Computed values

At the DFT (PBEsol) level, the band of the skeletal bend at CH bonded to two C and Hf (the lower in wavenumber of 2 such; 4 modes per cell) at the reacting site before the step O-Hf(C5H5)2Cl* + H2O → O-Hf(C5H5)2(OH)* + HCl (earlier: HfCp2Cl2 binds at O-H and loses Cl as HCl) on SiO2(101) (α-cristobalite, 4.9 single silanols/nm²) (cell area 1.6 nm²) (remark: not checked against measurements) shows an absolute IR intensity A per cell (E-field perpendicular to the surface) of 0.7 km/mol.